First-principles data

## otherwise H-terminated GaN(0001), reaction AlCl3(g) + NH2* → NH(AlCl2)* + HCl(g) (exchange with a surface group; the two bonds swap partners) at a surface Ga atom, 3/4 ML H, with an H-terminated Ga neighbour, 1.05 nm² supercell
RPBE//r2SCAN+rVV10 results
remark: not checked against measurements; the surface rearranged as it relaxed
binding energy before reaction (negative if bound): -1.56 eV
energy of the separated products relative to the separated reactants: 0.29 eV
E(adsorbed products) − E(separated reactants), before desorption: 0.34 eV
E_des (product): -0.05 eV